DFT results

rev-vdW-DF2 gives Ru(Me-amd)2(CO) adsorbed on Ru(10-11) (Me-amd: N,N'-dimethylacetamidinate) (remark: this method missed its lab check) a formation energy w.r.t. Ru(s) + CH4(g) + NH3(g) + H2O(g) + H2(g) of 6.26 eV.
scalar-relativistic ωB97M-V predicts that an isolated neutral B–Hf atom pair (lowest potential curve found, separated-atom asymptote set to zero) (remark: not checked against measurements; lacks spin-orbit coupling, which matters here) has a pair potential V(r) at r = 0.7 Å of 185.2 eV, a pair potential V(r) at r = 0.8 Å of 109.8 eV, a pair potential V(r) at r = 0.9 Å of 64.95 eV, a pair potential V(r) at r = 1 Å of 38.61 eV, a pair potential V(r) at r = 1.1 Å of 23.20 eV and a pair potential V(r) at r = 1.2 Å of 13.96 eV.